First-principles data

Calculations on a pair made of a B-on-Si substitution and F at an interstitial site (B$_\text{Si}$–F$_\text{i}$) in 4H-silicon carbide (4H polytype, charge -1, spin 1/2, on the quasi-cubic site of Si, about C1 symmetry, nucleus: Si with 4 C at 1.83 to 1.89 Å, 4.29 Å from the atom with the most spin) with DD-PBE0 on HSE06 geometries (remark: this charge is never the stable one; the isotropic part lacks core polarization) yield a ²⁹Si Fermi contact term of -29.2 MHz and an axial spin-dipolar term b of the ²⁹Si A-tensor (A∥ = a$_{iso}$ + 2b) of -3.16 MHz.

With DFT-HSE06, we obtain for a pair made of a substitutional Sn impurity and Cr at an interstitial site (Sn$_\text{Si}$–Cr$_\text{i}$) in silicon (charge +1, spin 5/2, about C2v symmetry, nucleus: Si with 4 Si at 2.32 to 2.36 Å, 4.83 Å from the atom with the most spin, mean of 2 alike) (remark: the isotropic part lacks core polarization) a ²⁹Si Fermi contact term of -3.80 MHz and an axial spin-dipolar term b of the ²⁹Si A-tensor (A∥ = a$_{iso}$ + 2b) of -0.26 MHz.